Within r2SCAN+U+rVV10, Cs2KMnCl6 (space group I4/mmm, #139) is found to have an electron DOS effective mass of 1.9 m₀, a 300 K effective density of conduction-band states NC of 6.6e+19 cm⁻³, an energy separation to the opposite-spin conduction band minimum of 2.61 eV, a hole effective mass of 2.3 m₀, a hole density-of-states effective mass of 5.8 m₀ and an effective density of states in the valence band at 300 K of 3.5e+20 cm⁻³.

Within DFT (r2SCAN), Na3Li5Br8 (space group R-3m, #166) is found to have an electron DOS effective mass of 0.35 m₀, a 300 K effective density of conduction-band states NC of 5.2e+18 cm⁻³, an energy distance from the lowest conduction band to the next of 1.01 eV, a hole effective mass of 2.0 m₀, a hole density-of-states effective mass of 7.4 m₀ and an effective density of states in the valence band at 300 K of 5e+20 cm⁻³.

KCu2HfBr8 (space group P-1, #2) was studied in r2SCAN+rVV10, where its electron DOS effective mass equals 5.6 m₀, its 300 K effective density of conduction-band states NC equals 3.3e+20 cm⁻³, its splitting between the lowest CB and the next like-spin CB equals 2.06 eV, its hole effective mass equals 7.3 m₀, its hole density-of-states effective mass equals 6.5 m₀ and its effective density of states in the valence band at 300 K equals 4.1e+20 cm⁻³.

Rb3Mn2GeCl9 (space group P-3m1, #164) was studied in r2SCAN+U+rVV10, where its electron DOS effective mass equals 0.59 m₀, its 300 K effective density of conduction-band states NC equals 1.1e+19 cm⁻³, its splitting between the lowest CB and the next like-spin CB equals 0.56 eV, its hole effective mass equals 1.3 m₀, its hole density-of-states effective mass equals 2.2 m₀ and its effective density of states in the valence band at 300 K equals 8.2e+19 cm⁻³.